CaBi2S4 (I422); r2SCAN; formation energy per atom -0.67 eV atom⁻¹
Ta₅Bi intermetallic (Cmmm, orthorhombic); PBEsol; formation energy per atom 0.15 eV atom⁻¹
Zr3TaSn2 (P-3m1); PET-OMAD-S (machine-learned potential); formation energy per atom -0.40 eV atom⁻¹
barium nickel germanide BaNiGe₃ (I4mm, tetragonal); RPA@r2SCAN; formation energy per atom -0.42 eV atom⁻¹
magnesium titanium nitride MgTiN₂ (P3m1, trigonal); r2SCAN; formation energy per atom -1.41 eV atom⁻¹
strontium silver telluride SrAg₂Te₂ (P3̄m1, trigonal); r2SCAN; formation energy per atom -0.87 eV atom⁻¹
Hf5Zn2Al (I4/mmm); RPA@r2SCAN; formation energy per atom -0.17 eV atom⁻¹
Ni₄AuIn intermetallic (C2/m, monoclinic); PBEsol; formation energy per atom -0.02 eV atom⁻¹
C₁₈H₁₂CuS₁₂ (P1̄, triclinic); LDA; formation energy per atom 0.05 eV atom⁻¹
4H-carborundum, started as P63mc (form 2); MS-B86bl; formation energy per atom -0.28 eV atom⁻¹; vs measured: formation enthalpy -66.6 kJ/mol (4H)
zirconium platinum palladium silicide Zr₂PtPd₃Si₄ (P4̄m2, tetragonal); vdW-DF2; formation energy per atom -0.45 eV atom⁻¹
LaSiO (R3̄m, rhombohedral); PBEsol; formation energy per atom -2.19 eV atom⁻¹
ordered AlSe₀.₅S₀.₅ (P2/m, monoclinic); PET-MAD-S 1.6 (machine-learned potential); formation energy per atom -0.85 eV atom⁻¹
cubic perovskite caesium magnesium fluoride, started as P4/mbm; PBEsol; formation energy per atom -3.21 eV atom⁻¹
SbSiSe (P4/nmm, tetragonal); rev-vdW-DF2; formation energy per atom 0.18 eV atom⁻¹
Mg5PrY2 (I4/mmm); PET-OMat-S (machine-learned potential); formation energy per atom -0.10 eV atom⁻¹
zinc titanium nitride (I4̄2d, tetragonal); LDA; formation energy per atom -1.12 eV atom⁻¹
Mg₃Co₄Ga intermetallic (P4/mmm, tetragonal); r2SCAN (remark: doubtful: it relaxed to a cell whose proportions differ from the given one's by over 8%); formation energy per atom 0.11 eV atom⁻¹
Ti₃Rh₂In₃ intermetallic (P6̄2m, hexagonal); PBEsol; formation energy per atom -0.50 eV atom⁻¹
Ir₃SiO₈ (Immm, orthorhombic); PBEsol; formation energy per atom -1.28 eV atom⁻¹
Mg₂SiGeP₂As₂ (C2, monoclinic), C2 order with 50% unlike pairs; PET-OMat-S+D3(BJ) (machine-learned potential); formation energy per atom -0.29 eV atom⁻¹
Ir₂Pt₂Ni₃Al₇ intermetallic (P4/mmm, tetragonal); MS-PBEl; formation energy per atom -0.87 eV atom⁻¹
niobium hafnium oxide NbHf₂O₆ (P4₂/mnm, tetragonal); r2SCAN; formation energy per atom -3.46 eV atom⁻¹
CoCu₃Pt₄ intermetallic (P4/mmm, tetragonal); vdW-DF-cx (remark: doubtful: it includes the strain energy of another functional's geometry); formation energy per atom -0.10 eV atom⁻¹
gold ruthenium bromide Au₂RuBr₆ (R3̄, rhombohedral); r2SCAN+rVV10; formation energy per atom -0.35 eV atom⁻¹
calcium lanthanum platinum silicide CaLa₃Pt₂Si₂ (P1, triclinic); BEEF-vdW (remark: doubtful: it includes the strain energy of another functional's geometry); formation energy per atom -0.86 eV atom⁻¹
silver gold indium telluride AgAuIn₂Te₄ (I4̄2m, tetragonal); r2SCAN; formation energy per atom -0.33 eV atom⁻¹
Hf2Pt2S6TeSe (P1); rVV10; formation energy per atom -0.94 eV atom⁻¹
lead cadmium sulfide Pb₃CdS₄ (Amm2, orthorhombic); vdW-DF3-opt1 (remark: doubtful: it includes the strain energy of another functional's geometry); formation energy per atom -0.59 eV atom⁻¹
ordered ScSi₀.₂₅Ge₀.₇₅ (Cm, monoclinic); r2SCAN+D3(BJ)+SOC (remark: doubtful: it includes the strain energy of another functional's geometry); formation energy per atom -0.94 eV atom⁻¹
CaYAg₂Sn₂ intermetallic (P3̄m1, trigonal); HSE06; formation energy per atom -0.58 eV atom⁻¹
BiSb3S3Te3 (Pm); rev-vdW-DF2; formation energy per atom -0.23 eV atom⁻¹